{"formula": "TaVIr₂", "sg": "P4/mmm, no. 123", "xc": "r2SCAN meta-GGA", "absorption of a small sphere in water (400 to 700 nm) [μm²/μm³]": 8.1, "absorption of a small sphere in water (700 to 1350 nm) [μm²/μm³]": 5.1}
{"formula": "MgTiTeO₆", "sg": "P3̄1c, no. 163", "xc": "r2SCAN meta-GGA", "theoretical band gap [eV]": 3.0}
{"formula": "Ag₆TaVS₈", "sg": "P4̄m2, no. 115", "xc": "r2SCAN+rVV10", "mean Bader basin volume (Ag) [Å³]": 22.7, "mean Bader basin volume (Ta) [Å³]": 13.7, "mean Bader basin volume (V) [Å³]": 9.7, "mean Bader basin volume (S) [Å³]": 30.2}
{"formula": "SrMnGe₂", "sg": "P2₁/m, no. 11", "xc": "r2SCAN meta-GGA", "log moment slope with log volume": 0.52, "hydrostatic bulk modulus [GPa]": 54.4}